Relaxed structures from a DFT study of an N vacancy near the interface of amorphous Al2O3 on amorphous Si3N4

They can include metastable forms and reference structures, such as a clean host or a free molecule. Learned potentials proposed many of the starting structures, and made any amorphous part.

A periodic cell (Al104N143O156Si108, charge +1), relaxed in HSE06:
511
Lattice="11 11 0 -11 11 0 0 0 22.616" pbc="T T T"
Si 0.88 6.179 0.149
Si 0.824 17.234 0.133
Si -5.155 12.139 0.206
N -4.363 13.672 0.196
O 0.047 15.777 0.208
O 0.093 4.733 0.252
N 4.52 4.808 0.265
Si 5.723 12.123 0.267
N 6.509 13.654 0.266
N 4.466 15.862 0.308
N -0.319 1.92 0.431
N -0.267 12.922 0.371
N 0.063 21.244 0.45
O 0.069 7.532 0.524
N 0.194 10.241 0.463
O -0.064 18.544 0.491
Si -0.82 8.881 0.723
Al -9.042 9.898 0.732
Si -4.998 15.186 0.742
Si -0.937 19.907 0.717
N 2.266 3.209 0.787
N 2.2 14.286 0.814
Si 5.928 15.196 0.795
Al 2.082 9.975 0.884
Al -2.251 13.373 0.938
Al -2.251 2.349 0.993
O -2.317 11.55 1.102
O 8.42 11.567 1.145
Si -7.843 12.727 1.064
Si 3.082 12.841 1.13
N 2.201 6.024 1.194
N 2.134 17.08 1.177
Si 3.145 4.59 1.285
N -4.083 9.161 1.347
N -9.062 11.614 1.298
Si 3.088 15.679 1.32
Si 3.357 7.267 1.371
Si 3.26 18.351 1.397
Si 0.282 0.66 1.52
N 6.746 9.126 1.489
Si 0.177 11.667 1.516
N -2.269 6.044 1.69
N 1.912 11.691 1.685
N -2.245 17.023 1.66
N -4.862 11.623 1.795
N 5.859 11.473 1.869
N -8.568 8.703 2.016
N 2.791 8.74 2.02
Si -3.463 10.702 1.966
Si 7.374 10.686 2.07
N -6.33 7.055 2.349
N -1.453 8.945 2.278
N -4.558 15.6 2.336
N -1.581 19.998 2.263
N -4.612 4.678 2.36
N 4.72 6.874 2.351
Si -5.183 8.405 2.47
N -6.973 12.844 2.54
N 4.046 13.157 2.524
Si -2.413 7.516 2.617
Si 5.809 8.234 2.646
Si -2.335 18.453 2.638
N -2.212 3.15 2.69
Si -2.892 4.734 2.689
N -2.15 14.148 2.667
Si -2.849 15.72 2.659
N 3.672 4.438 2.973
N -6.221 9.649 3.037
Si -6.052 11.425 3.005
N 3.608 15.651 3.031
N -0.123 0.329 3.147
N -0.102 11.302 3.141
Si 4.796 11.777 3.135
Si 5.113 5.362 3.175
Si 5.092 16.551 3.184
N -3.98 7.558 3.324
N 7.111 7.415 3.389
Si -7.854 9.338 3.44
Si 3.663 9.134 3.455
Si -1.293 10.105 3.591
Si 9.661 10.134 3.589
N -2.897 10.765 3.618
N 8.051 10.783 3.668
Si 1.525 11.756 3.732
Si -7.655 13.899 3.718
N 3.303 10.897 3.776
Si 3.343 14.113 3.763
N -8.233 10.966 3.902
N 1.652 2.52 3.967
N 1.745 13.468 3.964
N -1.426 18.19 4.009
N 0.322 4.969 4.144
N -1.76 7.176 4.14
Si -9.723 11.854 4.082
N 0.387 15.858 4.101
Si -2.142 3.11 4.447
Si -2.109 14.095 4.428
N -2.55 15.957 4.438
N -2.586 4.926 4.471
N -5.376 11.709 4.533
N 5.64 11.734 4.57
Si -0.917 5.824 4.72
Si -3.704 6.526 4.685
Si -0.791 16.792 4.67
Si -3.748 17.365 4.746
N -5.27 5.715 4.783
N -5.292 16.586 4.794
Si 0.695 3.603 4.974
Si -3.763 11.444 4.951
Si 7.242 11.451 5.029
Si 0.734 14.506 4.969
N -8.236 8.814 5.108
N 3.026 8.78 5.065
N -0.918 9.465 5.129
N -0.98 20.502 5.158
N -3.295 13.186 5.272
N 7.693 13.195 5.316
N -6.988 13.769 5.336
N 4.074 13.853 5.347
N 1.341 11.076 5.383
N -0.762 2.798 5.497
Si 2.925 10.475 5.487
N -0.748 13.791 5.495
Si -1.621 18.94 5.549
Si -8.312 10.509 5.588
Si -1.716 8.02 5.699
N -9.867 11.262 5.71
Si -6.108 12.375 5.882
Si 4.934 12.457 5.933
N -3.416 7.498 6.049
N -3.312 18.442 5.997
N -0.739 6.712 6.212
Si 0.026 10.405 6.218
N -0.692 17.664 6.187
N -3.73 10.334 6.322
Si 5.226 5.483 6.43
N 7.199 10.296 6.364
Si 5.239 16.573 6.409
Si -0.144 21.416 6.37
N 1.498 3.74 6.507
Si 3.051 7.821 6.461
N 1.53 14.715 6.5
Si 2.972 18.854 6.479
N -7.193 11.277 6.605
N 3.866 11.319 6.606
Si 3.164 3.423 6.687
N 4.704 7.196 6.735
N -6.354 7.272 6.727
Si 3.203 14.478 6.705
Si -3.799 13.876 6.798
Si 7.214 13.938 6.829
N 3.806 4.927 7.048
N -1.122 11.487 6.963
N 3.822 15.991 7.049
Si 7.224 8.638 7.089
Si -3.824 8.715 7.108
N 9.722 11.512 7.054
Si -0.951 2.173 7.174
N 1.903 6.738 7.183
N -4.946 12.625 7.156
N 6.093 12.663 7.201
Si -0.921 13.158 7.155
N 1.87 17.748 7.239
N -4.688 15.351 7.258
N 6.305 15.405 7.262
Si 0.222 6.517 7.542
N 0.541 9.43 7.537
Si -2.518 10.699 7.475
N -2.133 8.977 7.577
Si 8.358 10.69 7.57
Si 0.193 17.505 7.572
N 0.452 20.427 7.629
N 8.797 9.006 7.695
N -2.351 2.904 7.837
N -7.803 8.997 7.842
N 3.268 8.979 7.808
N -2.354 13.827 7.811
Si 0.885 3.932 8.135
N -7.503 13.514 8.121
N 3.54 13.541 8.117
Si 0.905 14.926 8.125
Si 2.961 5.829 8.226
Si -6.431 8.026 8.247
Si 4.609 7.974 8.249
Si -7.459 11.82 8.211
Si 3.559 11.848 8.21
Si 2.965 16.858 8.246
N 0.268 2.385 8.474
N -0.283 5.098 8.455
Si -0.751 8.881 8.549
N 0.285 13.381 8.462
N -0.283 16.066 8.46
N 6.23 8.402 8.567
N -4.808 8.479 8.574
Si -9.167 9.654 8.638
Si 1.892 9.651 8.586
Si -0.825 19.857 8.632
N -8.938 11.32 8.829
N 2.074 11.327 8.778
Si -4.698 12.078 8.781
Si 6.285 12.132 8.845
N -0.223 7.399 8.941
N -3.312 11.03 8.978
Si -4.944 15.03 9.032
Si 6.058 15.089 9.035
N -0.318 18.356 8.967
N 2.164 4.601 9.065
N 7.622 11.056 9.074
N 2.177 15.602 9.055
N -6.197 11.454 9.346
N 3.844 6.868 9.38
N 4.788 11.49 9.373
N 3.846 17.904 9.396
Si -2.693 3.264 9.494
N -4.273 13.513 9.549
Si -2.688 14.218 9.47
Si 3.273 3.423 9.586
N -3.476 4.83 9.592
N 6.717 13.574 9.582
Si 3.29 14.438 9.589
N -3.481 15.781 9.582
Si 1.199 1.539 9.682
Si 1.216 12.532 9.664
Si -0.389 6.072 9.929
N -1.036 9.81 9.899
Si -0.398 17.018 9.947
N -6.313 15.29 9.999
N 4.685 15.329 10.003
N -1.068 20.788 9.987
N 1.653 9.16 10.223
Si 6.224 8.43 10.299
Si -4.793 8.461 10.306
N 1.617 20.148 10.272
Si -2.569 10.328 10.391
Si 8.402 10.327 10.45
N 2.35 2.453 10.631
N 2.366 13.446 10.614
Al -7.913 8.129 10.709
Al 3.095 8.113 10.683
N -1.641 3.078 10.835
O 6.321 6.736 10.84
O -4.68 6.773 10.843
N 4.726 9.098 10.825
N -1.625 14.064 10.806
Si -3.301 5.779 10.895
O -1.772 6.273 10.867
N -6.281 9.117 10.874
Si 0.335 10.04 10.915
Si 4.601 10.842 10.937
Si -6.399 10.864 10.931
Si -3.32 16.72 10.897
O -1.768 17.156 10.917
N 0.286 0.84 10.979
Al 4.584 5.796 11.032
N 0.311 11.828 10.963
Al 4.594 16.822 11.047
Si 0.316 21.051 10.966
O 0.719 5.922 11.065
O 0.735 16.913 11.064
N 7.496 9.046 11.214
N -3.493 9.07 11.184
Si -1.127 12.595 11.55
Si -1.147 1.603 11.574
N -2.314 11.426 11.639
N 8.671 11.431 11.687
O 3.451 6.898 11.932
O -7.723 11.12 11.922
O 3.272 11.102 11.917
O 3.455 17.909 11.953
N 5.689 11.426 12.122
N -5.305 11.45 12.105
Al -8.341 12.767 12.316
Al 2.666 12.755 12.298
Al -1.768 3.996 12.44
O -3.293 5.023 12.436
O -0.02 9.543 12.366
Al -1.754 15 12.406
O -3.323 15.966 12.437
O 0.005 20.597 12.441
O 4.967 5.174 12.805
Al 0.943 5.799 12.762
O 4.987 16.172 12.805
Al 0.95 16.805 12.766
Al -3.625 11.308 12.855
Al 7.363 11.307 12.896
Al -3.686 8.472 12.965
Al 7.308 8.463 12.987
O -7.002 13.77 13.093
O 3.996 13.768 13.08
O -1.183 2.328 13.194
O -1.164 13.319 13.165
O -0.42 15.704 13.249
O -0.429 4.71 13.263
O 2.002 15.45 13.346
O 1.992 4.444 13.355
Al -6.254 10.243 13.366
Al 4.749 10.232 13.39
Al 5.347 12.748 13.43
Al -5.638 12.756 13.424
Al 4.309 7.243 13.469
O 6.172 7.237 13.474
Al -6.688 7.271 13.484
O -4.826 7.254 13.475
O 1.431 1.711 13.718
O 1.138 7.183 13.714
Al -1.054 9.718 13.672
O 1.441 12.704 13.697
O 1.134 18.191 13.721
Al -1.067 20.733 13.719
Al -4.494 5.505 13.82
O -2.117 8.268 13.799
Al -4.501 16.487 13.814
O -2.119 19.274 13.816
Al 0.634 3.369 13.928
Al 3.684 4.405 13.943
O -7.063 8.875 13.923
O 3.937 8.852 13.899
O 6.618 9.849 13.9
O -4.374 9.858 13.872
O -3.899 12.775 13.9
O 7.079 12.78 13.923
Al 0.646 14.364 13.902
Al 3.695 15.411 13.934
O -2.243 10.902 14.228
O 8.738 10.912 14.265
O -6.508 11.584 14.469
O 4.476 11.579 14.478
O 3.818 6.166 14.784
O 0.288 9.859 14.844
Al -2.194 12.705 14.818
Al 8.793 12.715 14.849
O 3.821 17.177 14.78
O 0.268 20.869 14.901
Al 0.881 8.194 15.016
Al 0.997 11.532 15.031
Al 0.874 19.203 15.025
O -3.137 5.976 15.095
Al -10.013 11.541 15.058
O -3.141 16.97 15.088
O -5.044 15.274 15.151
O 5.962 15.293 15.16
Al -2.183 7.429 15.399
Al -2.191 18.425 15.411
O -2.261 3.423 15.503
Al -3.529 10.259 15.538
O -2.256 14.416 15.47
Al 7.458 10.265 15.563
O -0.51 1.266 15.724
O 0.544 3.57 15.703
O 3.377 3.684 15.668
O -0.495 12.247 15.704
O 0.56 14.561 15.676
O 3.392 14.691 15.655
O -0.476 7.4 15.964
O -0.482 18.402 15.963
O -8.67 11.132 16.111
O 2.323 11.127 16.105
Al -3.535 4.579 16.198
Al 3.093 6.76 16.242
O 2.196 8.282 16.192
Al -6.744 11.248 16.184
Al 4.246 11.261 16.198
Al -3.533 15.567 16.18
Al 3.093 17.766 16.238
O 2.185 19.282 16.207
O -2.904 8.768 16.334
O 8.082 8.769 16.34
O -4.969 10.678 16.433
O 6.017 10.691 16.449
O -2.836 11.861 16.409
O 8.146 11.87 16.437
Al -6.057 14.455 16.495
Al 4.95 14.47 16.502
O 1.741 5.686 16.6
Al -0.934 14.574 16.62
O 1.746 16.682 16.596
Al -0.944 3.565 16.668
Al 1.965 3.936 16.701
Al 1.975 14.931 16.682
O -6.115 12.752 16.87
O 4.868 12.767 16.876
Al 0.15 6.283 17.186
Al 0.156 17.286 17.176
O -1.235 5.184 17.349
Al -8.687 9.724 17.272
Al 2.312 9.718 17.261
Al -1.102 11.809 17.346
Al -4.385 12.291 17.272
Al 6.595 12.303 17.295
O -1.229 16.183 17.312
Al 9.887 11.814 17.365
O -4.175 14.181 17.35
O 6.803 14.191 17.366
O -4.213 5.671 17.585
O -7.029 10.112 17.587
O 3.958 10.124 17.599
O -4.229 16.666 17.567
O 4.125 6.815 17.668
O 4.137 17.823 17.653
O -1.406 13.495 17.944
O -1.442 2.489 17.99
O -1.484 10.197 18.069
O 9.536 10.197 18.055
O -6.456 15.136 18.091
O 4.537 15.156 18.095
Al -5.173 6.965 18.242
Al 5.824 6.966 18.236
Al -2.823 8.944 18.225
Al 8.173 8.968 18.222
O 1.47 3.431 18.326
O -4.654 8.602 18.313
O 6.323 8.608 18.31
O 1.494 14.415 18.303
O 0.453 0.816 18.373
O 0.454 11.799 18.385
O 1.295 9.261 18.58
Al -5.598 10.101 18.629
Al 5.382 10.104 18.649
O 1.303 20.286 18.605
Al -4.702 15.304 18.726
O 0.788 6.427 18.809
O -2.053 7.44 18.846
O -4.293 11.373 18.828
Al 6.288 15.316 18.756
O 0.785 17.453 18.798
O -2.082 18.449 18.829
O 6.657 11.4 18.858
Al 3.623 6.247 19.313
Al -0.068 10.266 19.263
Al 3.628 17.249 19.295
Al -0.068 21.296 19.283
Al 1.447 1.916 19.431
Al -1.854 5.758 19.398
Al 1.458 12.923 19.418
Al -1.849 16.789 19.39
Al -1.803 14.168 19.49
Al -1.839 3.139 19.554
O -3.121 4.459 19.628
Al 3.98 14.392 19.646
O -3.105 15.472 19.599
O -7.762 12.803 19.709
O 3.244 12.808 19.713
Al -7 14.378 19.654
O -0.696 4.46 19.79
Al 1.238 7.814 19.847
O -0.682 15.493 19.753
Al 1.229 18.843 19.849
Al 1.069 4.794 19.918
O -5.669 6.172 19.851
O 5.333 6.177 19.854
Al 1.072 15.837 19.91
O 2.923 4.798 19.971
O 3.041 7.753 19.998
O 2.91 15.816 19.966
O 3.045 18.747 19.98
O -3.033 9.43 20.128
O 7.972 9.473 20.058
O -6.494 10.175 20.161
O 4.465 10.18 20.176
O -5.31 14.426 20.189
O 5.656 14.433 20.211
Al -3.108 11.291 20.285
Al 7.843 11.286 20.319
O -2.878 13.087 20.335
O -0.155 8.777 20.403
O 8.058 13.08 20.409
O -0.193 19.794 20.406
O -1.225 11.229 20.46
O 9.75 11.278 20.464
Al -1.8 8.168 20.619
Al -1.854 19.206 20.611
O -9.624 11.535 20.712
O 1.406 11.555 20.735
O 1.007 3.138 20.934
O 1.013 14.175 20.911
Al -7.693 11.354 20.961
Al 3.288 11.367 20.974
O -1.958 6.442 21.114
O 1.099 17.344 21.147
O -1.947 17.469 21.093
O 1.115 6.294 21.157
Al -6.926 8.714 21.166
Al 4.062 8.72 21.194
Al -3.777 14.409 21.195
Al 7.153 14.393 21.267
O -5.116 8.1 21.491
O 5.885 8.113 21.492
Al -0.093 0.526 21.702
Al -0.074 11.495 21.689
Al 5.322 6.32 21.821
O 6.633 11.045 21.849
O -4.24 11.081 21.782
Al -5.716 6.345 21.866
O -8.158 9.776 21.875
O 2.884 9.812 21.976
Al -3.926 9.249 22.131
O -4.222 5.243 22.231
O -4.168 16.262 22.211
O -2.285 3.721 22.331
O -2.088 8.793 22.296
O 8.771 8.802 22.305
Al 6.966 9.241 22.283
O -2.213 14.733 22.258
O 3.895 7.39 22.433
N -6.808 12.194 22.408
O -7.137 7.458 22.469
N 4.06 12.228 22.475
Al -2.278 16.481 22.521
Si 0.759 3.246 22.589
Al -2.346 5.48 22.553
Si 0.733 14.294 22.553
